DFT results

At the DFT-PBEsol level, NaCl-type rubidium hydride shows a mean electronic relative permittivity of 2.955.